DFT results

In in place of one Mo atom in the top plane of the Mo(111) surface | BEEF-vdW on rescaled rev-vdW-DF2 geometries (remark: the same calculation in rev-vdW-DF2 missed its lab check on pure metals) | energy change on replacing one molybdenum atom with indium drawn from gaseous InH3 less 3/2 H2, the removed atom going to solid molybdenum -3.27 eV | energy of the impurity at this site relative to the same kind of site 5.2 Å deep (negative means more stable here) -2.78 eV
Pd_Ru in Ru(10-11) (site depth 4.4 Å) | rev-vdW-DF2 (remark: this method missed its lab check on pure metals) | E_f(Pd_Ru) with respect to solid Pd and Ru 0.51 eV
Ti_Si antisite 3.4 Å below the Si/Ti-terminated TiSi(210) surface, unit-cell axes b < c < a | rev-vdW-DF2 (remark: this method missed its lab check on pure metals) | E_f(Ti_Si) with respect to solid Ti and Si 2.67 eV | energy of the impurity at this site relative to the same kind of site 5.0 Å deep (negative means more stable here) 0.05 eV
Zn substituting for one Si atom 5.4 Å below the Si-terminated (021) surface of TiSi2 in the C49 structure, cell axes ordered a < c < b | r²SCAN+rVV10 on rescaled rev-vdW-DF2 geometries (remark: the same calculation in rev-vdW-DF2 missed its lab check on pure metals; the real surface would probably be partly covered by its own adatoms) | E_f(Zn_Si) with respect to solid Zn and Si 0.52 eV